Simulation summary

TaN in Fm-3m, decohesion between adjacent (111) planes, interplanar spacing 1.27 Å at the cut, asymmetric Ta/N terminations, 3.11 × 5.38 Å reconstruction cell; r2SCAN (remark: not checked against measurements; in r2SCAN the structure is unstable, or nearly so, even before it's strained; may depend on the slab's thickness; the slab may have begun to change phase, so it may depend on the thickness; the clean faces are a reconstruction, which may need heat to form; the slab has begun to turn into another phase); relaxed W_sep (two-surface total, lowest-energy r2SCAN geometry found): 0.459 J/m2